First-principles data

Compound & Symmetry & Theory & Volume [Å³/atom] \\
\hline
La$_{2}$Ni$_{5}$Pt$_{5}$ & No. 47 & r2SCAN & 16.3 \\